DFT results

Ni2VSn [C2/m], (31-1) surface, ending in Ni2VSn over Ni2VSn | DFT-r2SCAN | perpendicular relaxation of the outermost nickel atoms away from the slab's central plane -0.21 Å | perpendicular relaxation of the outermost vanadium atoms away from the slab's central plane -0.11 Å | perpendicular relaxation of the outermost tin atoms away from the slab's central plane 0.32 Å